Calculated properties

At the PBEsol+SOC level, tetragonal Fe2IrZn [P4/mmm] shows a net magnetization of 1.5 μB per atom. At the optB88-vdW level, trigonal Cu3O [P-31m] shows a DOS within ~0.4 eV of E_F of 0.264 states/eV per atom.